DFT results

Task: estimate the PET-OMat-S (machine-learned potential) result for Ga$_{3}$AlAs$_{3}$Sb (P3m1, No. 156) (ε$_{biax}$ = +1.2% in the (10$\bar{1}$0) plane).
Answer: V/N 25.9 Å3/atom

Task: estimate the DFT-r2SCAN result for ZrSn$_{2}$PtSe$_{8}$ (C2/m, No. 12) (remark: doubtful).
Answer: hole effective mass (harmonic mean over directions) 0.668 m_e

Q: What does CHGNet 0.3.0+D3(BJ) (machine-learned potential) give for tetragonal BiOBr (P4/nmm, No. 129)?
A: The polycrystalline shear modulus in the Voigt-Reuss-Hill approximation is 13.62 GPa, the polycrystalline Young's modulus (Hill) is 35.08 GPa, the elastic stiffness coefficient c$_{11}$ is 81.54 GPa, the elastic stiffness coefficient c$_{12}$ is 44.42 GPa, the elastic stiffness coefficient c$_{13}$ is 16.27 GPa and the elastic stiffness coefficient c$_{33}$ is 17.85 GPa.

Task: estimate the DFT-r2SCAN result for TaWMoC$_{3}$ (P3m1, No. 156).
Answer: DOS near E$_{F}$ (about ±0.2 eV) 0.419 states/eV per atom

Q: What does vdW-DF2 give for KAlH4 (I-4m2)?
A: The calculated bandgap energy is 3.99 eV.

Task: estimate the DFT-r2SCAN result for ScGe2TaO6 (Fm-3m).
Answer: lattice parameter a 8.016 Å, density 6.023 g/cm3, average nearest-neighbor distance 2.146 Å, minimum first-shell coordination distance d$_{min}$ of O 1.963 Å and distance from O to its farthest first-shell neighbor 2.045 Å

Measurements on Ta (Im-3m) find a bulk modulus of 194 GPa (bcc, ultrasonic).
Q: What does DFT-PBE give for bcc Ta?
A: The compression modulus is 197 GPa.

Q: What does DFT-PBEsol give for a 2D form of ordered GaTe0.25S0.25Se0.5?
A: The calculated lowest direct bandgap is 1.429 eV.

Task: estimate the PBEsol0 result for Ba$_{2}$NdNbO$_{6}$ (C2/m, No. 12).
Answer: magnetic moment per atom 0.30 μB per atom

Q: What does mBJ give for Pb$_{2}$TiSnO$_{6}$ (P4/mmm, No. 123)?
A: The hole effective mass (harmonic mean over directions) is 0.632 m_e.

Q: What does DFT-PBEsol give for MnGeO$_{3}$ ilmenite (uniaxially strained by +2% along [0001]) (remark: doubtful)?
A: The hole effective mass (harmonic mean over directions) is 2.429 m_e.

Q: What does PBE+U give for Ag5VF8 (C2)?
A: The magnetic moment per atom is 0.14 μB per atom.